Simulation summary

crystal & symmetry & system & theory & remark & ionization energy [eV] \\
\hline
(001)-oriented H$_{2}$PdRb$_{2}$ surface & I4/mmm, no. 139 & d$_{slab}$ = 19.0 Å & r²SCAN+rVV10+SOC & - & 1.87 \\
(110)-oriented BaPZn surface & C2/m, no. 12 & d$_{slab}$ = 11.7 Å & HSE06 & doubtful: this k-mesh is coarse for a metal & 2.79 \\
(010)-oriented Ag$_{2}$SiTe$_{3}$ surface & P2$_{1}$/c, no. 14 & d$_{slab}$ = 3.6 Å & HSE06 & - & 5.71 \\
Pb2CdSeTe2 & C2/m & (100) surface, 13.0 Å film & LDA & - & 4.84 \\
Ge$_{2}$SnTe$_{3}$ & P3m1, no. 156 & 2D slab, 1L & TASK & doubtful & 3.30 \\
CaCl$_{2}$O$_{2}$Pb$_{2}$ & - & neutral vacancy on the Cl sublattice in a sheet, 35 atoms per supercell & HISS & doubtful & 4.18 \\
(11$\bar{2}$0)-oriented CdHgMg$_{2}$Te$_{4}$ surface & P3m1, no. 156 & d$_{slab}$ = 4.6 Å & HSE06 & - & 6.06 \\
(100)-oriented Be$_{2}$CaN$_{2}$ surface & I4/mcm, no. 140 & d$_{slab}$ = 5.5 Å & r2SCAN & - & 4.80 \\